First-principles data

When a surface Hf atom (bonded to 4 O, and to S of the adsorbate; 0.8 Å below the adsorbate-free surface's top heavy atom) beside reacted H2S (split into SH (on Hf) and H (on O)) on bare monoclinic HfO2(001) (coverage 0.95 per nm²) is calculated with r2SCAN ΔSCF on r2SCAN+rVV10 geometries (remark: its lab check passed, but had no case like this; the surface is metastable, as it has a lower form; other products may be lower; less sure for a transition metal in a compound), the Hf 4f7/2 chemical shift referenced to the substrate's own Hf 4f7/2 line is -0.22 eV, the Hf 4f7/2 core-level shift excluding final-state screening, relative to the same line of the substrate is -0.37 eV and the Hf 4f7/2 XPS shift due to final-state effects, measured from the substrate's own peak is 0.15 eV.